Calculated properties

Crystal & Space group & System & Theory & Remark & Result \\
\hline
hafnium oxide & Pca2$_1$, #29 & titanium at the hafnium position paired with a hydrogen interstitial, charge -3, spin 1, about C1 symmetry, nucleus: Ti with 7 O at 2.18 to 2.41 Å, part of the defect and with the most spin & HSE06 & transition-metal guests' couplings missed their lab check; much of the isotropic part may be the PAW potential's error; the electron may be partly the host's own; the orbital term is left out, and may be large & principal titanium-47 hyperfine parameter closest to zero 37.8 MHz; intermediate-magnitude principal value of the ⁴⁷Ti hyperfine tensor 42.4 MHz; ⁴⁷Ti principal hyperfine coupling constant (largest in magnitude) 45.3 MHz; core-polarization contribution to the ⁴⁷Ti isotropic hyperfine coupling 52.0 MHz \\
alpha-cristobalite SiO$_2$ (101) surface carrying 4.9 × 10¹⁴ single silanols/cm² & - & band of the O-H stretch of OH bonded to B (one mode per cell) at the reacting site before the step B-O-H* + Hf(NMe2)4 → B-O-Hf(NMe2)3* + HNMe2 (earlier: BCl3 binds at O-H and loses Cl as HCl, then H2O replaces the grafted group's Cl with OH, releasing HCl (twice)), A$_{cell}$ = 1.6 nm² & r2SCAN+rVV10 & - & mean bond distance of the stretching bonds 0.962 Å; bond-parallel Cartesian force constant k$_∥$ between the two bonded atoms 49.1 eV/Å² \\